With r²SCAN, we obtain for Al6N2P3As (P3m1, #156) (+2% biaxial strain in the (0001) plane) an E(ε) − E(0) of 8.181 meV atom⁻¹ and a mean in-plane normal stress in the tension-positive convention of 3.781 GPa.

Calculations on C20H14MnO10 (P-1, #2) with r²SCAN (remark: doubtful) yield an orientationally averaged effective hole mass (harmonic average) of 8.220 m0.

Calculations on BaNiC2O6 (R-3m) with r²SCAN (remark: not the ground state) yield a formation enthalpy of -1.9 eV per atom.

Calculations on Nb4CoPt3Al4 (Pm) (-2.4% uniaxial strain along [010], other dimensions held) with GGA-PBEsol yield a near-Fermi-level density of states (DOS, window half-width ≈ 0.4 eV) of 0.586 states/eV per atom, an E(ε) − E(0) of 7.022 meV atom⁻¹ and a uniaxial stress (+ tensile, − compressive) of -6.015 GPa.

Calculations on alpha-quartz SiO2 (P3221) with HSE06 (remark: doubtful: it includes the strain energy of another functional's geometry) yield a formation enthalpy of -2.9 eV per atom. Measurements on it find a formation enthalpy of -910.7 kJ/mol, or -3.146 eV/atom (alpha quartz, single crystal, 298.15 K).

Calculations on V2SSe3 (Pmn21) (+3% biaxial strain in the (001) plane) with TASK yield a spin polarisation near the Fermi level of 65.96 % and a largest local spin magnetic moment μ_spin of 1.628 Bohr magnetons.

Calculations on LiScNiSi (F-43m, #216) with B3LYP yield a calculated electronic band gap of 1.4 eV.

Calculations on ordered MgGe0.5Si0.5O3 (Cc, #9) (+2.4% uniaxial strain along [001], other dimensions held) with r²SCAN yield a calculated minimum vertical band gap of 4.090 eV.

With GGA-PBEsol, we obtain for Ta2Nb2Ni5 (Immm) (on the lattice of Ta2Nb2Ir5) a ΘD (elastic) of 243.2 K.

Calculations on Ti3ZrC4 (Cmmm) (on the lattice of Ti3VC4) with HSE06 yield a calculated electronic band gap of 0.0 eV.

Calculations on CuGaN2Se6 (P-31c) with OFR2 yield a near-Fermi-level density of states (DOS, window half-width ≈ 0.4 eV) of 0.321 states/eV per atom.

Calculations on Ag2ScAsSe4 (Imma) with N12 yield a near-Fermi-level density of states (DOS, window half-width ≈ 0.4 eV) of 0.063 states/eV per atom.

Calculations on MoSSe (Pm) with r2SCAN+rVV10 yield a formation enthalpy of -0.8 eV per atom.

Calculations on ordered HfCuGe0.5Si0.5As (P-4m2, #115) with AM05 yield a near-Fermi-level density of states (DOS, window half-width ≈ 0.2 eV) of 0.163 states/eV per atom.

With TM, we obtain for VPd6In (P4/mmm, #123) (at 2.5 GPa) a net magnetization of 0.1 μB per atom.

With PET-OMat-S (machine-learned potential), we obtain for Ta2Al3Ti2 (R-3m, #166) a formation enthalpy of -0.1 eV per atom.